Calculated properties

compound	space group	theory	density of states within about 0.2 eV of the Fermi energy [states/eV per atom]	Fermi velocity averaged over the Fermi surface [10⁵ m/s]
CaScS₂	R3̄m	OFR2	0.417	5.148